DFT results

## Ca3Ag3In8 [Immm], (001) face
r2SCAN results
adsorption energy of whole H2 in r2SCAN: -0.09 eV

## zinc-blende AlAs [F-43m], (110) surface
r2SCAN results
adsorption energy of whole H2 in r2SCAN: -0.06 eV

## Ta3NbC4 [Cmmm], (201) surface
r2SCAN results
adsorption energy of whole H2 in r2SCAN: -0.11 eV

## perovskite YTiO3 [Pnma], (100) face
r2SCAN results
adsorption energy of whole H2 in r2SCAN: -0.12 eV

## LaN2 [C2/c], (10-1) face
r2SCAN results
adsorption energy of whole H2 in r2SCAN: -0.14 eV

## BaGeTeO6 [P312], (0001) face
r2SCAN results
adsorption energy of whole H2 in r2SCAN: -0.15 eV

## antiperovskite Ca3BiN, (100) face
r2SCAN results
adsorption energy of whole H2 in r2SCAN: -0.12 eV

## MnTh4O4Se5 [I4/mmm], (001) face
r2SCAN results
adsorption energy of whole H2 in r2SCAN: -0.06 eV

## Zn3V2O8 [Cmce], (010) surface
r2SCAN results
adsorption energy of whole H2 in r2SCAN: -0.12 eV

## Gd3CoAl3Si2 [P-62m], (10-10) face
r2SCAN results
adsorption energy of whole H2 in r2SCAN: -0.26 eV

## BaV3O6 [Immm], (110) face
r2SCAN results
adsorption energy of whole H2 in r2SCAN: -0.08 eV

## L10 FeNi [P4/mmm], (101) surface
r2SCAN results
adsorption energy of whole H2 in r2SCAN: -0.15 eV